Simulation summary

Formula, Symmetry, System, Method, Remark, Result
Ba2La2O5, P21/c, +0.75% (001) biaxial strain, r²SCAN, -, calculated lowest direct bandgap 4.344 eV
Mg3CuO4, Cmmm, -, AM05, -, electronic density of states near the Fermi level (within about 0.2 eV) 0.227 states/eV per atom; spin polarization P close to the Fermi level -96.10 %; largest on-site spin moment 0.582 μ_B
C5H6N2O5, P-1, -, PBEsol+D3(BJ), -, calculated band gap Eg 2.60 eV
YCdAsO, P4/nmm, -, LDA, -, calculated band gap Eg 0.79 eV
Ba2CuO3, Immm, "+3.6% (001) biaxial strain, out-of-plane dimension fixed", SCAN, -, electronic density of states near the Fermi level (within about 0.2 eV) 0.119 states/eV per atom; total energy per atom referenced to zero strain 23.73 meV atom⁻¹; avg. in-plane stress (+ = tension) 6.003 GPa
GeClI, Pnma, -, rev-vdW-DF2, -, calculated lowest direct bandgap 2.477 eV
CoNi2Ge, P4/mmm, -, r²SCAN, -, cell volume per atom 11.1 A^3/atom
TiRhCu2, I4/mmm, -, HSE, -, electronic density of states near the Fermi level (within about 0.2 eV) 0.297 states/eV per atom; average band velocity magnitude at EF 5.538 10⁵ m/s
ordered Mg0.4Zn0.6O, Imm2, -, MACE-MPA-0 (machine-learned potential), -, ΔEf -2.05 eV/atom
TaV5C4, P4/m, -, r²SCAN, -, electronic density of states near the Fermi level (within about 0.2 eV) 0.506 states/eV per atom
Ca5Au4Mg, P4/mmm, -1.2% strain applied along the [001] axis, GGA-PBEsol, -, "electronic density of states near the Fermi level (within about 0.2 eV) 0.656 states/eV per atom; total energy per atom referenced to zero strain 0.446 meV atom⁻¹; uniaxial stress (+ tensile, − compressive) -0.474 GPa"
NiPdIn2, Pmm2, -, r²SCAN, -, ΔEf -0.33 eV/atom
stannite Cu2CdGeSe4, -, -, r²SCAN, -, cell volume per atom 23.1 A^3/atom
beta-CoGa, -, +2.4% strain applied along the [001] axis, r2SCAN-L, "doubtful: the average over energy may be far from the value at the Fermi level itself, and can even change the other way", electronic density of states near the Fermi level (within about 0.2 eV) 0.591 states/eV per atom
GaB2N2P, Fmm2, -, rev-vdW-DF2, -, cell volume per atom 11.9 A^3/atom
AuScO2, R-3m, -, r2SCAN+D3(BJ), -, hole effective mass (harmonic mean over directions) 0.393 m_e